When a t-HfO2 (110) slab in vacuum (P42/nmc, 6 cation layers) (hkl in the 3.6 × 3.6 × 5.2 Å cell setting, O → 2 Cl substitution at a coverage of 1 per 26 Å² on each surface) is calculated with r²SCAN+rVV10 (remark: not checked against measurements; the film left that phase as it relaxed, and what it became depends on the search), the half the slab's total excess 2D stress along the 5.04 Å lattice vector (tensile positive) is -5.54 N/m, the surface excess stress per side of the slab, at right angles to the 5.04 Å cell axis (negative if compressive) is -3.20 N/m and the magnitude of the excess shear stress per face along the 5.04 Å cell edge is 1.04 N/m. We ran HSE06 (relaxed in HSE06) on an interstitial H2 molecule in amorphous In-Ga-Zn oxide (In:Ga:Zn = 4:1:1) (mean over sites beside voids) (remark: a learned potential made the glass; not checked against measurements) and found that its lowest single-step barrier for H2 → M–H + OH (q = 0) is 0.52 eV and its lowest single-jump migration energy Em of H2 (charge 0) is 0.96 eV. We ran r2SCAN on amorphous TiN with one Ti atom replaced by Rh (averaged over sites) (remark: a learned potential made the glass) and found that its electrons lost by Rh according to Bader charge analysis is 0.09 e, its atomic volume of Rh from Bader analysis is 17.4 Å3, its Rh magnetic moment is 0.0 Bohr magnetons and its nearest-neighbor distance of Rh is 2.03 Å. We ran PBEsol on a rutile cell of 8 TiO2 formula units in which silicon replaces 1 of the titanium atoms (0% biaxially strained (001) layer, C2/m symmetry, axes in the ideal rutile setting, a ≤ b) (remark: not checked against measurements) and found that its a-axis length is 4.551 Å, its cell parameter along the b axis is 4.551 Å, its length of lattice vector c is 2.913 Å, its V/Z is 30.16 Å3 and its max(abs(α − 90°), abs(β − 90°), abs(γ − 90°)) is 0.3 deg. We ran transition-state theory on r²SCAN+rVV10 on the reaction [C4H11O3P]* + Ru(tmm)(CO)3 → [C4H11O3P]Ru(tmm)(CO)2* + CO (Ru(tmm)(CO)3 = tricarbonyl(trimethylenemethane)ruthenium) at a full inhibitor layer of butylphosphonic acid (bound by BuPO3H2 → PC4H10O3* + ½ H2; 5.4 per nm²), less one molecule per cell, on pristine W(110) (lateral cell area 1.48 nm², under 10 Pa of gas) (remark: not checked against measurements; a structure isn't fully relaxed; from a constrained structure, not a true saddle; the final products' energy is unknown; the reference layer relaxed to a lower form; with estimated vibrations) and found that its log10(net TOF / s⁻¹) at 150 °C, without competing reactions is -46.2, its log10(net TOF / s⁻¹) at 250 °C, without competing reactions is -38.1 and its log10(net TOF / s⁻¹) at 350 °C, without competing reactions is -32.4. When lutetium-doped wurtzite GaN (8.33% of cation sites) ((0001) film, +1% biaxial strain, one Ga44Lu4N48 SQS, lowest-barrier unconstrained switching path found, 48 f.u.) is calculated with PBEsol (remark: not checked against measurements), the switching barrier Eb is 95.9 meV per formula unit. We ran LAK on Au2Y (space group I4/mmm, No. 139) (r2SCAN-relaxed structure) and found that its G/A (ballistic) across (001) is 0.511 ×10¹⁵ S/m², its G/A (ballistic) across (100) is 0.438 ×10¹⁵ S/m², its G/A (ballistic) across (110) is 0.451 ×10¹⁵ S/m², its G/A (ballistic) across (101) is 0.463 ×10¹⁵ S/m² and its G/A (ballistic) across (111) is 0.461 ×10¹⁵ S/m². We ran LAK with a full core hole on r²SCAN geometries on the O atom (of those within 4 Å) whose 1s level changes most at an O vacancy (charge 0) in amorphous In-Ga-Zn oxide (In:Ga:Zn = 1:3:2) (remark: such values missed their lab check; a learned potential made the glass) and found that its change in centroid energy of an atom's O K-edge absorption on introducing the defect, averaged over the 3 sites with a first coordination shell of 1 In and 2 Ga is -0.23 eV and its shift of the centroid of the O K-edge absorption (relative to the same atom without the defect, mean over the 3 sites where it's bonded to 1 In, 2 Ga and 1 Zn) is -0.05 eV. When the gas-phase dissociation GaCl(OEt) → Ga(OEt) + Cl is calculated with B2GP-PLYP-D3(BJ)//ωB97X-D3(BJ) (remark: not checked against measurements), the bond strength (BDE, 0 K) is 2.14 eV. When TiCl4(NH3)⁺ → TiCl4⁺ + NH3 (gas phase) is calculated with ωB97M-V//ωB97X-D3(BJ) (remark: not checked against measurements), the energy change on dissociation at 0 K is 2.11 eV. We ran r²SCAN+rVV10 on B-Y co-doped wurtzite AlN with 12.5% B and 12.5% Y on the cation sites (zero stress, one Al36B6Y6N48 special quasirandom structure (SQS)) and found that its effective coordination of Al atoms is 3.9, its average bond length of Al is 1.897 Å, its effective coordination of Y atoms is 4.0, its average bond length of Y is 2.200 Å, its effective coordination of B atoms is 3.1 and its average bond length of B is 1.530 Å. We ran r²SCAN+rVV10 on the reaction HF(g) → HF(surface, split or whole) on AlN(10-10), with one F on each top Al and one H on each top N, after adsorbing 8.6 HF per nm² (0.93 nm² cell) (remark: not checked against measurements; a rebuilt layer, which a real surface needn't reach) and found that its mean energy of reaction for building up this coverage from zero is -1.47 eV and its interval-averaged reaction energy (coverage from 6.5/nm² to the current coverage) is -1.95 eV.